crystal & space group & theory & total magnetic moment per atom [μ_B/atom] \\
\hline
Sr9HO8 & I4/mmm & r2SCAN+rVV10 & 0.00 \\